Simulation summary

FeNi2Ge2As (Pnma, orthorhombic) by DFT (PBEsol) -> ΔHf -0.3 eV/atom
SnGeO4 (Pbcn, orthorhombic) by r2SCAN+rVV10 -> ΔHf -1.9 eV/atom
ZnGeF4 (P2_1/c, monoclinic) by r2SCAN meta-GGA -> ΔHf -2.4 eV/atom
TiW2O6 (P3m1, trigonal) by r2SCAN+U -> ΔHf -2.3 eV/atom
Tl3GaSb4 (P-43m) by r2SCAN+rVV10 -> ΔHf 0.1 eV/atom
Cs9TaAs8I6 (P4, tetragonal) by r2SCAN+rVV10 -> ΔHf -1.1 eV/atom
scheelite terbium vanadate, nonmagnetic calculation by r2SCAN meta-GGA -> ΔHf -3.3 eV/atom
Fe6CoPt2 (I4/mmm, tetragonal) by r2SCAN meta-GGA -> ΔHf -0.2 eV/atom
Ir4Ge3 (I4/mmm, tetragonal) by r2SCAN meta-GGA -> ΔHf 0.1 eV/atom
W3Mo4Mn (Im-3m, cubic) by r2SCAN meta-GGA -> ΔHf 0.0 eV/atom
YTaF8 (I212121) by r2SCAN+rVV10 -> ΔHf -3.9 eV/atom
SrGdMnRhO6 (P2_1, monoclinic) by r2SCAN+U -> ΔHf -2.5 eV/atom
PdPtZn2 (P4/mmm) by r2SCAN meta-GGA -> ΔHf -0.6 eV/atom
TaCo4Ge4 (P2_1, monoclinic) by r2SCAN meta-GGA -> ΔHf -0.1 eV/atom
CuAuGa2Al2 (R-3m, rhombohedral) by r2SCAN meta-GGA -> ΔHf -0.2 eV/atom
Ge2Sb2Se7 (Cmcm, orthorhombic) by r2SCAN+rVV10 -> ΔHf -0.3 eV/atom
Y3CuO5 (P2_1/m, monoclinic) by r2SCAN meta-GGA -> ΔHf -3.3 eV/atom
Ca4AuSb3 (C2/c, monoclinic) by r2SCAN+rVV10 -> ΔHf -1.0 eV/atom
Cu3HgS8 (C2/m) by r2SCAN+rVV10 -> ΔHf -0.1 eV/atom
Li6Ni2MnSc2VMo4O16 (P222) by r2SCAN+U -> ΔHf -2.2 eV/atom
HfTi7 (P6_3/mmc, hexagonal) by r2SCAN meta-GGA -> ΔHf 0.1 eV/atom
LaSi3As5 (P1, triclinic) by r2SCAN+rVV10 -> ΔHf -0.4 eV/atom
Fe5NiRh3Ga (Amm2, orthorhombic) by r2SCAN meta-GGA -> ΔHf -0.3 eV/atom
BaYO(BO3) (Pnma, orthorhombic) by r2SCAN meta-GGA -> ΔHf -3.3 eV/atom